Simulation summary

## orthorhombic HgSr2AsSb(0 1 0) slab [Cmc21], d_slab = 16.7 Å
MACE-MPA-0 (machine-learned potential) results
E_surf: 0.57 J/m^2

## monoclinic ZrBa2Li2S5(0 1 0) slab [C2/m], d_slab = 4.0 Å
HISS+SOC results
remark: doubtful: it includes the strain energy of another functional's geometry
E_surf: 0.50 J/m^2

## YNi2Al2 [I4/mmm], (100) surface, 3.9 Å film
r2SCAN results
E_surf: 1.71 J/m^2

## tetragonal Nb2ZrN(1 0 0) slab [P4/nmm], d_slab = 9.8 Å
WC results
remark: doubtful: it includes the strain energy of another functional's geometry
E_surf: 2.52 J/m^2